Computed values

Compound  Symmetry  Functional  Enthalpy of formation [eV/atom]
YAgAl  P63/mmc  GGA-PBEsol  -0.43